DFT results

Within the study of adsorption in HSE06 (starting from r2SCAN's structures), Mg1 O5 Zn4(010) (Pna2_1) (slab: large) is found to have an energy of adsorption of OH from the Heyd–Scuseria–Ernzerhof (HSE06) functional of 2.09 eV. Within HSE06, Fe1 Mg1 O2 (I4_1/amd) is found to have a formation energy from the elements of -2.15 eV per atom. Be1 F4 Hg1 (Cmcm) was studied in derived from HSE06, and from the study of self-trapping (r2SCAN, with the carrier's self-interaction removed), with any spin-orbit correction, where its theoretical separation of the self-trapped hole level from the CBM (any SOC correction included in the gap) equals 1.99 eV. CaZnSiO4 (Pnma) was studied in HSEsol, where its formation energy from the elements equals -2.73 eV per atom. H1 Mo5 Ta1 Te8(10-11) (P3_1) (slab: large) was studied in r2SCAN, where its E_ads(C) from r2SCAN equals 3.12 eV, its E_ads(O) from r2SCAN equals -0.69 eV and its r²SCAN adsorption energy difference ΔE_C* − ΔE_O* equals 3.81 eV. Ca3 O5 Si1 (P4/nmm) was studied in HSE06, where its theoretical minimum direct band gap equals 5.39 eV. Within r2SCAN+rVV10, Cd1 Li2 Te2 (R3m) is found to have a shear modulus of 11.6 GPa and a modulus of elasticity of 30.4 GPa. Within r2SCAN+rVV10, Cl1 H1 O1 Zn1(10-10) (P6_3mc) is found to have a semilocal electron affinity χ = E_vac − E_C of 4.23 eV and an ionization energy (IE) calculated with a semilocal XC functional of 7.68 eV. Co1 Fe2 P3 Re2 W1 (Pnma) was studied in r2SCAN, where its shear modulus equals 155 GPa and its modulus of elasticity equals 398 GPa. Hf3 Mo1 O24 P6 W1 (R3) was studied in r2SCANh, where its theoretical bandgap energy equals 2.92 eV. Within r2SCAN+rVV10, Mg4Zn2As2Te3 (P63/mmc) is found to have a net magnetization of 0.00 μ_B/atom. Cd3 Te4 Zn1 (Pmn2_1) was studied in r2SCAN+rVV10, where its theoretical minimum direct band gap equals 1.34 eV. Within r2SCAN, Ni1 Ru1 Ta2(001) (Cmcm) is found to have an electron work function of 4.40 eV. Within r2SCAN, the (100) surface of TlBi7In3IrTa4O28 (P1) (remark: may be polar) is found to have an E_surf of 0.91 J m-2. Within r2SCAN, Co4 Mn2 Sb3 Ti1 (I-4m2) is found to have an incompressibility of 146 GPa. Te2 Th1 (Pnma) was studied in r2SCAN+rVV10, where its cell volume per atom equals 31.6 A^3/atom. Al1 Na3 O4 (Imma) was studied in r2SCAN, where its cell volume per atom equals 14.6 A^3/atom. Within r2SCAN, Ni2 Zn3 (I4/mmm) is found to have a shear modulus of 56 GPa and a modulus of elasticity of 148 GPa. Within BEEF-vdW against the same mixture relaxed again, KHf6N8 (P2/m) (compare: mixture) is found to have a formation energy from competing phases (BEEF-vdW) of 40 meV atom⁻¹. O6 Sb1 Sn1 Tl1 (P312) was studied in evGW0 from r2SCAN, where its evGW0 direct band gap equals 2.33 eV. Be2 Po1 Te1 (P3m1) was studied in r2SCAN+rVV10, where its incompressibility equals 56 GPa. Within r2SCAN, B2 Mo1 Ta1(21-1) (P2_1/m) is found to have an adsorption energy of intact N2 (r²SCAN) of -0.81 eV. Within PBEsol, Ga2 Pt3 Te2(0001) (R-3m) is found to have an E_surf of 0.35 J m-2. Within r2SCAN, C1 Hf2 S2 (P-3m1) is found to have a shear modulus of 26 GPa and a modulus of elasticity of 65 GPa.